At the DFT (LDA) level, the (010) surface of Ti2SiGe (P21/m) (9.1 Å film) (remark: doubtful: it includes the strain energy of another functional's geometry) shows a surface energy of 2.05 J/m2.